First-principles data

Within B3LYP-D4/C-PCM, the first intermediate in the aqueous cleavage of the Si-Si bond of SiH(OH)-SiH2 in the ring SiH(OH)(SiH2)3 (a cluster model of amorphous silicon) by F⁻ (3 further explicit waters, etchant at 1 mol/L, associative path; at this point: adduct) is found to have an internuclear distance of the scissile Si–Si bond to the leaving group of 2.571 angstrom, a d(Si–F) of the new bond of 1.760 angstrom and an angle between the newly formed bond and the leaving-group bond of 176 °.
the fcc Rh(111) / D022 Al3Nb(112) junction (listed from the bottom up, matched at 13:3 surface cells, strained by up to 2.4%, each crystal's close-packed rows turned from the last one's by 21°) was studied in r²SCAN (remark: an idealized interface), where its interface interlayer spacing, Rh below, Al$_3$Nb above equals 2.17 angstrom, its closest Rh–Al contact across the lower Rh/upper Al$_3$Nb interface equals 2.37 angstrom and its closest Rh–Nb contact across the lower Rh/upper Al$_3$Nb interface equals 2.43 angstrom.
Within r²SCAN, an O atom (bonded to 1 In, 1 Ga and 2 Zn; to 2 In and 2 Zn without the defect; 1.84 Å from the defect) at an O vacancy holding one H (charge +1; as H on metal; the missing O was bonded to 1 In, 1 Ga and 2 Zn; nearest metals Ga at 1.9 Å, In at 2.2 Å, Zn at 2.3 Å, Zn at 2.5 Å and Zn at 3.6 Å) in amorphous InGaZnO$_4$ cooled from the melt at 270 K/ps (remark: not checked against measurements; a learned potential made the glass; includes a lasting rearrangement of the glass; without the cell's charged background, about 0.2 eV higher per unit of positive charge; with the core hole its sign may differ) is found to have an initial-state O 1s core-level shift (CLS) from the mean O binding energy in the defect-free film of 0.63 eV and a defect-induced initial-state shift in the O 1s binding energy of the same atom of 0.40 eV.
The band of the rock of CH3 bonded to O (6 modes per cell) at the reacting site after the step O-H* + Hf(OMe)4 → O-Hf(OMe)3* + MeOH on hydroxylated m-HfO$_2$($\bar{1}$11) surface (OH coverage: 2.3 nm⁻² terminal, 2.3 nm⁻² bridging) (1.3 nm² cell) was studied in r2SCAN+rVV10 (remark: not checked against measurements; the product may have lower forms), where its IR intensity per cell with the field normal to the surface equals 77 km/mol.
Within transition-state theory on optB88-vdW//r2SCAN+rVV10, the reaction benzotriazole → C6H4N3* + H* (by C-H scission) on clean Ru(0001) surface (1.01 nm² cell, gas at 10 Pa) (remark: r2SCAN+rVV10 missed its lab check on sticking probabilities; assumes that the H is carried off; with estimated vibrations) is found to have a log10 of the site-normalized net reaction rate in s⁻¹ at 150 °C, with competing channels neglected of 3.8, a log10 of the site-normalized net reaction rate in s⁻¹ at 250 °C, with competing channels neglected of 4.3, a log10 of the site-normalized net reaction rate in s⁻¹ at 350 °C, with competing channels neglected of 4.3 and a log10 of the site-normalized net reaction rate in s⁻¹ at 450 °C, with competing channels neglected of 4.3.
an extra Cl atom in amorphous Ru50Ta50 (mean over cells, most stable site half filled in equilibrium with ideal Cl2 gas) was studied in r²SCAN (remark: not checked against measurements; a site's energy may be too low, if the glass itself settled; a learned potential made the glass), where its lg(p$_{gas}$/bar) at 25 °C equals 35.1, its lg(p$_{gas}$/bar) at 100 °C equals 29.9 and its lg(p$_{gas}$/bar) at 400 °C equals 20.6.
Within ωB97X-D3(BJ), gaseous RuCpH (name: (cyclopentadienyl)hydridoruthenium) is found to have a Hirshfeld charge q(Ru) of 0.34 e, a charge on the Cp moiety from Hirshfeld population analysis of -0.14 e and a Hirshfeld (stockholder) charge of the terminal H directly attached to the central Ru of -0.20 e.
an O vacancy close to the interface between SiO$_2$ and 4H-SiC(11$\bar{2}$0) (2.0 Å into the amorphous SiO2 from interface 1, at a site bonded to 2 Si) was studied in HISS (remark: one site in one model; the defect moves or rebonds away from this site; a nearby site is lower; a lower state of another sort isn't counted; not converged with the cell's size; the same calculation in HSE06 missed its lab check), where its (0/-2) charge transition level above the VBM of 4H-SiC equals 3.04 eV.
Within scalar-relativistic r2SCAN, an isolated pair of neutral Cr and Ru atoms (lowest electronic state found, relative to the separate atoms) (remark: not checked against measurements) is found to have an E$_{int}$ at R = 0.6 Å of 971.7 eV, an E$_{int}$ at R = 0.7 Å of 530.0 eV, an E$_{int}$ at R = 0.8 Å of 294.6 eV, an E$_{int}$ at R = 0.9 Å of 169.3 eV, an E$_{int}$ at R = 1 Å of 99.09 eV and an E$_{int}$ at R = 1.1 Å of 57.60 eV.
Within a collision-limit estimate on ωB97M(2)//PBE0-D3(BJ), the gas-phase reaction TaF2(OH)3 → TaF2(OH)2 + OH (remark: not checked against measurements) is found to have a log₁₀ of the upper-bound high-pressure-limit rate coefficient in s⁻¹ at 200 °C of -34.8, a log₁₀ of the upper-bound high-pressure-limit rate coefficient in s⁻¹ at 300 °C of -25.5 and a log₁₀ of the upper-bound high-pressure-limit rate coefficient in s⁻¹ at 400 °C of -19.0.
Within PBE0-D3(BJ), gaseous SiPhF3 is found to have a distance from the central Si to the ligand C atom of 1.828 angstrom, a distance from the central Si to the ligand F atom of 1.579 angstrom, a central Si atomic charge from intrinsic atomic orbitals of 1.92 e and a Bader partial charge on the Si centre of 3.22 e.
Within r²SCAN, Ni occupying an Al site at the coincidence-site-lattice Σ9 (221)[1$\bar{1}$0] symmetric tilt boundary in CsCl-type NiAl (one antisite atom per 0.74 nm²) (remark: not checked against measurements; the cut leaves faces that lie above the crystal's plain ones) is found to have a change in interfacial cohesion per antisite atom from the Rice-Wang thermodynamic model (negative = embrittling), antisite atom relaxed to its most stable site on either fracture surface of 0.02 eV, a ΔW$_{sep}$, antisite at its most stable fracture-surface site (either surface), per unit area of 0.00 J m⁻² and an E$_{seg}$^FS, antisite from bulk NiAl to its most stable site on either fracture surface (negative = binding) of -0.26 eV.